HgSe$_2$ in Pa-3, on the lattice of ZnSe2; PBE; mean nearest-neighbor separation: 2.449 Å; average of the 6 shortest interatomic distances from the Hg site: 2.683 Å
purple plague in Fm-3m, on the lattice of AuIn2; PBEsol; mean nearest-neighbor separation: 2.829 Å; average of the 4 shortest interatomic distances from the Al site: 2.829 Å
Hf$_2$ZrTiS$_8$ in P2/m, -3% biaxial strain in the (001) plane, other dimensions held; PBE+D3(BJ); mean nearest-neighbor separation: 2.472 Å; shortest S nearest-neighbour distance: 2.423 Å; longest center-to-vertex distance in the S coordination polyhedron: 2.521 Å
dicalcium cuprate in Immm, +2.4% shear strain between [001] and [100]; r2SCAN; mean nearest-neighbor separation: 2.053 Å; shortest O nearest-neighbour distance: 1.896 Å; longest center-to-vertex distance in the O coordination polyhedron: 1.943 Å
RuPtPdNi in Pmmm, +3% shear strain between [001] and [010]; PBEsol; mean nearest-neighbor separation: 2.627 Å; shortest Pt nearest-neighbour distance: 2.627 Å; longest center-to-vertex distance in the Pt coordination polyhedron: 2.707 Å
As4Se3S3, sheet, +2% uniaxial strain along a shortest lattice vector, other dimensions held; PBE; mean nearest-neighbor separation: 2.333 Å; height difference Δz between the highest and lowest atoms: 2.742 Å; shortest As nearest-neighbour distance: 2.280 Å; longest center-to-vertex distance in the As coordination polyhedron: 2.453 Å
Cd$_2$InGa$_3$O$_8$ in R-3m, +2.4% biaxial strain in the (0001) plane, other dimensions held; PBEsol; mean nearest-neighbor separation: 2.077 Å; shortest Cd nearest-neighbour distance: 2.194 Å; longest center-to-vertex distance in the Cd coordination polyhedron: 2.213 Å
SrPbNb$_2$O$_6$ in P4/mmm, +3% biaxial strain in the (001) plane, other dimensions held; PBE; mean nearest-neighbor separation: 2.237 Å; shortest Pb nearest-neighbour distance: 2.958 Å; longest center-to-vertex distance in the Pb coordination polyhedron: 2.963 Å